Calculated properties

An O atom (neighbours In at 2.08 Å (which has 4 O), In at 2.22 Å (6 O), In at 2.25 Å (6 O), In at 2.31 Å (5 O)) in amorphous ternary oxide containing indium and zinc in a mole ratio of 2 to 1 (undefected host, quenched structure no. 8, broadening width 1 eV, energies corrected to reproduce the experimental peak in ZnO) was studied in r2SCAN with half a core hole (remark: not checked against measurements; a learned potential made the glass), where its peak cross-section of the O K-edge absorption (1st of 3 peaks) equals 1.13 Mb, its peak cross-section of the O K-edge absorption (2nd of 3 peaks) equals 0.93 Mb and its peak cross-section of the O K-edge absorption (3rd of 3 peaks) equals 0.46 Mb.
Within LAK with a full core hole on r2SCAN geometries, an O atom (neighbours Zn at 2.02 Å (which has 5 O), Zn at 2.06 Å (4 O), In at 2.17 Å (5 O), In at 2.22 Å (6 O)) in low-density amorphous InGaZnO₄ (5.53 g/cm³) (undefected host, quenched structure no. 6, broadening width 1 eV, energies corrected to reproduce the experimental peak in ZnO) (remark: not checked against measurements; a learned potential made the glass) is found to have a peak cross-section of the O K-edge absorption (1st of 3 peaks) of 1.27 Mb, a peak cross-section of the O K-edge absorption (2nd of 3 peaks) of 0.72 Mb and a peak cross-section of the O K-edge absorption (3rd of 3 peaks) of 0.46 Mb.